DFT (r2SCAN) gives Mo4W3Nb2 (10-12) (P-3m1) a specific surface energy of 3.3 J/m².

DFT (r2SCAN) gives Lu8Y7MoO32 (20-1) (Cm) a specific surface energy of 1.0 J/m².

DFT (r2SCAN) gives ZrSb2 (001) (Pnma) a specific surface energy of 0.9 J/m².

DFT (r2SCAN) gives GaNbGe (100) (Fdd2) a specific surface energy of 1.8 J/m².